Calculations on a Ga atom (bonded to 6 O at 1.91 to 2.20 Å) in Ga$_{2}$O$_{3}$ in the amorphous state (defect-free, quenched sample 5) with r²SCAN with semicore states (remark: such values missed their lab check; a learned potential made the glass) yield a C_Q(⁷¹Ga) of -17.3 MHz. Calculations on Sb diffusion by exchange with a vacancy in Ti$_{2}$AlC (P6$_{3}$/mmc, #194) (on Al's site, paired with a vacancy of Al) with r2SCAN meta-GGA yield a Bader charge of Sb in the lowest-energy configuration of -1.43 e, a μ(Sb) in the lowest-energy state of 0 μ_B, a relaxation volume Ω$_{rel}$ of the lowest-energy state of 2.6 Å3, a d$_{min}$(Sb-Ti) in the lowest-energy configuration of 2.84 Å and a d$_{min}$(Sb-Al) in the lowest-energy configuration of 3.15 Å. With r²SCAN+rVV10, we obtain for the reaction Ga(CH3)3(g) → Ga(CH3)2* + CH3* (dissociative adsorption; Ga(CH3)2 goes to the N rest atom and CH3 to the In adatom) at an adatom and the nearest rest atom (bare In and bare N) on clean InN(000-1)-2×2 with In adatoms (1.30 nm² cell) a formed Ga-N bond length in the final state (FS) of 1.87 Å and a formed C-In bond length in the final state (FS) of 2.15 Å. Calculations on a single Ga adatom on TiN(111), with a full layer of NH in the places of the next N with RPBE (remark: the same calculation in r2SCAN+rVV10 missed its lab check on barriers; an idealized termination) yield a lowest hopping diffusion barrier of 0.318 eV. Calculations on the reaction Ir(cod)(Cp)* → Ir(Cp)* + cod* on Ir(211) precovered with 5.5 H per nm² (1.82 nm² cell, cod: 1,5-cyclooctadiene) with optB88-vdW//rev-vdW-DF2 (remark: the same calculation in rev-vdW-DF2 missed its lab check on clean surfaces' barriers; the barrier may be far too high, as the path may not begin at the reactant's lowest pose; the clean surface was searched harder than the layer; DFT didn't follow the whole path; the clean surface's value is doubtful) yield a ΔΔE_TS (covered − clean, each vs. gas phase) of -1.70 eV. Calculations on tetramethylethylenediamine (tmeda*) → CH$_{3}$N(CH$_{2}$)CH$_{2}$CH$_{2}$N(CH$_{3}$)CH$_{3}$* + H* on Co/Si-terminated CoSi$_{2}$(110) (tmeda: tetramethylethylenediamine) with harmonic transition-state theory on r²SCAN+rVV10//rev-vdW-DF2 (remark: the same calculation in rev-vdW-DF2 missed its lab check on barriers) yield a log10 of the rate constant of the forward reaction in s⁻¹ at 200 °C of 4.7, a log10 of the rate constant of the forward reaction in s⁻¹ at 300 °C of 6.3, a log10 of the rate constant of the forward reaction in s⁻¹ at 400 °C of 7.4, a base-10 logarithm of the per-site reverse rate constant in s⁻¹ at 300 °C and unit coverages of 4.0 and a log10 of the reaction probability per incident gas molecule at 300 °C of -0.1. With HSE06 hybrid DFT, we obtain for C on O's site next to F on O's site in alpha-Al2O3 (R-3c) (charge 0, spin 1/2, about C1 symmetry) a total spin-up minus spin-down population of the Al atoms of 0.11 electrons, a total spin-up minus spin-down population of the C atoms of 0.73 electrons, a total spin-up minus spin-down population of the F atoms of 0.00 electrons and a total spin-up minus spin-down population of the O atoms of 0.16 electrons. With rev-vdW-DF2, we obtain for the band of the symmetric Rh-C stretch of CH3 bonded to two Rh (one mode per cell) at the reacting site before the step Me* + H* → CH4 (earlier: CH4 dissociates at a bond to H) on Rh(111) with no preadsorbed species (1.0 nm² cell) (remark: not checked against measurements) an I$_{IR}$ per cell (E ⊥ surface) of 0.4 km/mol.